Calculated properties

amorphous indium gallium oxide (3:1 In:Ga) with one O replaced by N, O site, originally CN = 3 with r(O–In) = 2.06, 2.07, 2.10 Å by DFT-HSE06 (remark: a learned potential made the glass; not checked against measurements, and a related check on crystals missed; one site in one model) -> E(+/−) - E$_{VBM}$ 2.20 eV
surface reaction SiClI$_{3}$* → SiClI$_{2}$* + I* on the Ni-terminated δ-Ni$_{2}$Si(100) surface (axes b < a < c) by r2SCAN+rVV10//rev-vdW-DF2 (remark: the same calculation in rev-vdW-DF2 missed its lab check; the saddle has no imaginary mode on a rigid slab; the barrier may be too low, as DFT didn't follow the whole path; the saddle is mainly another motion than the bond's breaking) -> activation energy (E$_{a}$) relative to the adsorbed reactant state 0.11 eV, energy of the activated complex relative to the reactant in the gas phase -1.96 eV
H-terminated Si(110) except at the reaction site, reaction SiH4(g) → SiH3* + H* (dissociative adsorption) at two top atoms that surface each other across a trough (bare Si and bare Si), slab model with a 1.25 nm² lateral cell by r2SCAN+rVV10 -> new Si-Si bond length in the product 2.36 Å, formed H-Si bond length in the final state (FS) 1.49 Å
amorphous InGaZnO4 of low density (4.75 g/cm³), O atom (bonded to 2 In and 1 Ga; to 3 In and 1 Ga without the defect; 2.97 Å from the defect) at interstitial H (charge -1; as a hydroxyl; nearest metals Ga at 2.4 Å, Zn at 2.5 Å, In at 2.5 Å, Zn at 3.0 Å and In at 3.0 Å) by LAK on r2SCAN geometries (remark: such values missed their lab check; a learned potential made the glass; it may ionize in a larger cell; metals trap two of the electrons, and in HSE06 such forms are almost never as stable as charge +1; the sign means little, as η is near 1) -> ¹⁷O quadrupole coupling constant (C_Q) -4.72 MHz
CuAu-I ordered InGaAs$_{2}$, Ga vacancy, ordered alloy, ground-state structure in each charge state by DD-r2SCAN (remark: not checked against measurements) -> minimum eigenvalue of the elastic dipole tensor P(q = -2), electron chemical potential at the VBM (positive for a defect that expands the host) -8.2 eV, intermediate principal double-force moment of the defect (elastic dipole, positive = expansive), charge -2, Fermi level at the top of the valence band -4.7 eV, largest principal elastic dipole component, q = -2, Fermi level referenced to and set at the VBM (positive sign for lattice dilation) -1.8 eV
aqueous Si(CH$_{2}$SiH$_{3}$)(OH)$_{2}$-NHSiH$_{3}$ + HF reaction (Si–N cleavage, SiCN cluster model), 3 additional explicit H₂O, etchant at 1 mol L⁻¹, associative reaction path by ωB97M-V/SMD//B3LYP-D4 (remark: this method missed its lab check; the change with temperature is unreliable; ωB97M-V's Si-N barriers are far below those from measured etch rates) -> largest free energy barrier at 80 °C measured from the reactants or any preceding minimum 62.6 kJ mol⁻¹, log10 k (Eyring, per bond, k in s⁻¹, 80 °C, 1 M etchant) 3.6
the reaction CH3CH2CHC* → CH3CHCHC* + H* on Rh(111) by optB88-vdW//rev-vdW-DF2 (remark: the same calculation in rev-vdW-DF2 missed its lab check) -> activation energy (E$_{a}$) relative to the adsorbed reactant state 0.83 eV
C$_{2}$H$_{4}$* → CH$_{2}$CH* + H* on Mo(110) already carrying 8.0 × 10¹⁴ O adatoms/cm², slab area 1.12 × 10⁻¹⁴ cm² per cell by harmonic transition-state theory on optB88-vdW//rev-vdW-DF2 (remark: the same calculation in rev-vdW-DF2 missed its lab check on clean surfaces' barriers; the layer rearranges into a higher form than its reference, and a lower one may exist) -> log10(k$_{f}$/s⁻¹) at 200 °C 5.8, log10(k$_{f}$/s⁻¹) at 300 °C 7.1, log10(k$_{f}$/s⁻¹) at 400 °C 8.0, log10 of the reverse rate constant in s⁻¹ at 300 °C, per site at unit coverages 7.7
water-induced rupture of the Ge–Ge bond in the model germanium cluster Ge(GeH$_{3}$)(OH)$_{2}$-GeH$_{3}$ with the aid of NH$_{3}$ in aqueous medium, 3 additional explicit H₂O, etchant at 1 mol L⁻¹, associative reaction path by ωB97M-V/SMD//B3LYP-D4 (remark: this method missed its lab check) -> E$_{el}$(product complex) − E$_{el}$(separated reactants) -46.4 kJ mol⁻¹
gas-phase electron–TaCl$_{3}$I collision process yielding the TaCl$_{2}$I⁺ fragment ion, a neutral Cl atom and 2 free electrons by r2SCAN-D4//ωB97X-D3(BJ) (remark: not checked against measurements) -> thermodynamic threshold (T = 0 K) 11.76 eV
amorphous Al$_{2}$O$_{3}$ surface bearing 7.2 OH groups per nm², reaction [C2H3O2]* + MoOCl4 → Cl* + [C2H3O2]MoOCl3* at a full inhibitor layer of acetic acid (bound by AcOH + OH* → C2H3O2* + H2O; 5.4 per nm²), less one molecule per cell,, A = 1.11 nm², P = 10 Pa by transition-state theory on rev-vdW-DF2//r2SCAN+rVV10 (remark: not checked against measurements; one patch of a glass that a learned potential made; the product can fall back, so it assumes a further step that takes 1 s; the reference layer relaxed to a lower form; the slab has a lower form; with estimated vibrations) -> log10 of the net rate per site in s⁻¹ at 250 °C, ignoring competing reactions -14.2, log10 of the net rate per site in s⁻¹ at 400 °C, ignoring competing reactions -13.9, log10 of the net rate per site in s⁻¹ at 550 °C, ignoring competing reactions -13.7
elementary step AlH(CH$_{3}$)$_{2}$Cl* + Ti(CH$_{3}$)Cl$_{2}$* → Ti(CH$_{3}$)$_{2}$Cl$_{2}$* + AlH(CH$_{3}$)Cl* on Al-terminated Al$_{3}$Ti(110) by optB88-vdW//rev-vdW-DF2 (remark: the same calculation in rev-vdW-DF2 missed its lab check) -> E$_{TS}$ − E$_{IS}$, with the reactants adsorbed separately as the initial state 0.53 eV
Si$_{2}$H$_{6}$* dissociation into SiH$_{3}$SiH$_{2}$* and H* on the Si-terminated (112) surface of tetragonal MoSi$_{2}$ with 12.1 preadsorbed O atoms per nm², slab area 1.24 × 10⁻¹⁴ cm² per cell by RPBE//rev-vdW-DF2 (remark: the surface itself rearranges; the layer has a lower arrangement that the search missed; may include a further rebuilding of the surface) -> activation energy (E$_{a}$) relative to the adsorbed reactant state 1.19 eV, reverse activation barrier from the separately adsorbed products 1.23 eV
B/Ir(111) adlayer system with atomic B, slab area 1.03 × 10⁻¹⁴ cm² per cell by rev-vdW-DF2 -> φ (coverage 9.7 nm⁻²) 5.45 eV, average Bader charge per adsorbate at a coverage of 9.7 nm⁻² 0.18 e, φ (coverage 11.6 nm⁻²) 5.74 eV, average Bader charge per adsorbate at a coverage of 11.6 nm⁻² 0.13 e, φ (coverage 23.3 nm⁻²) 5.17 eV, average Bader charge per adsorbate at a coverage of 23.3 nm⁻² 0.08 e
CoSi$_{2}$ in #225, Pt substituting for Co by DFT-r2SCAN (remark: not checked against measurements) -> heat of solution of platinum (references: bulk Pt and bulk Co) -0.19 eV
the reaction SiClI* → SiCl* + I* on Ru/Si-terminated CsCl-type RuSi(110) by r2SCAN+rVV10//rev-vdW-DF2 (remark: the same calculation in rev-vdW-DF2 missed its lab check) -> activation energy (E$_{a}$) relative to the adsorbed reactant state 0.03 eV
SiHCl$_{2}$(ads) → SiCl$_{2}$(ads) + H(ads) on Si-terminated NbSi$_{2}$(10-12) by r2SCAN+rVV10//rev-vdW-DF2 (remark: not checked against measurements) -> energy change of the surface reaction, each species adsorbed on its own -0.22 eV
the reaction CCHCHCHCHC* → CHCHCHC* + CHC* on Si-terminated C54-TiSi2(111) by harmonic transition-state theory on optB88-vdW//rev-vdW-DF2 (remark: the same calculation in rev-vdW-DF2 missed its lab check on barriers; the barrier may be far too high, as the path may not begin at the reactant's lowest pose) -> log10(k$_{f}$/s⁻¹) at 200 °C 1.6, log10(k$_{f}$/s⁻¹) at 300 °C 3.6, log10(k$_{f}$/s⁻¹) at 400 °C 5.0
pair of neutral N and Rh atoms in vacuum, most stable electronic state found within the spin-unrestricted approach by scalar-relativistic r2SCAN -> number of spin-up minus spin-down electrons with the atoms 1 Å apart 0.00, number of spin-up minus spin-down electrons with the atoms 1.1 Å apart 0.00, number of spin-up minus spin-down electrons with the atoms 1.2 Å apart 0.00, number of spin-up minus spin-down electrons with the atoms 1.3 Å apart 0.00, number of spin-up minus spin-down electrons with the atoms 1.4 Å apart 2, number of spin-up minus spin-down electrons with the atoms 1.5 Å apart 2
amorphous SiO$_{2}$ surface bearing 4.1 OH groups per nm², reaction O-H* + HfCpCl3 → O-Hf(C5H5)Cl2* + HCl (HfCpCl3 = trichloro(cyclopentadienyl)hafnium) at a full inhibitor layer of (dimethylamino)trimethylsilane (bound by SiMe3(NMe2) + H* → SiC3H9* + C2H7N; 2.8 per nm²), less one molecule per cell,, 1.45 nm² of surface per supercell by r2SCAN+rVV10 (remark: not checked against measurements; one patch of a glass that a learned potential made; the slab has a lower form) -> transition-state energy referenced to the reactants at infinite separation 0.03 eV, activation barrier relative to the adsorbed state 0.78 eV, shift of the transition-state energy by the inhibitor, inhibited less uninhibited surface, each at its best site 0.44 eV, reaction energy before product desorption, relative to the separated reactants -0.21 eV, ΔE$_{rxn}$ (separated reactants → separated products) 0.08 eV
the gas-phase dissociation GeH3(OH)⁺ → GeH3 + OH⁺ by ωB97M-V//ωB97X-D3(BJ) (remark: not checked against measurements) -> D(0 K) 6.56 eV
diffusion of the Co vacancy along the coincidence interface of B20 CoSi(001) with Ti-terminated TiN(111), matched at 6:15 surface cells, rotated by 0°, TiN strained by 1.5% and -2.4% by DFT-PBEsol (remark: the same calculation in r2SCAN missed its lab check; an idealized interface; not relaxed in its magnetic state; the interface was relaxed in a higher electronic state) -> defect segregation energy, E$_{seg}$, from the CoSi bulk to the boundary (negative for attraction) -0.22 eV
monoclinic (P21/c) ZrO2 with La on 3.12% of the cation sites and Nb on 3.12% of the cation sites, stress-free, one quasi-random Zr30LaNbO64 cell by DFT-HSE06 (remark: not checked against measurements) -> calculated E$_{gap}$ (counting any defect levels) 4.6 eV
dissociative electron attachment to gas-phase CF$_{3}$CH=CF$_{2}$ forming CF$_{3}$CCF$_{2}$⁻ + H, parent molecule: 1,1,3,3,3-pentafluoropropene by r2SCAN-D4//ωB97X-D3(BJ) (remark: not checked against measurements) -> thermodynamic threshold (T = 0 K) 2.01 eV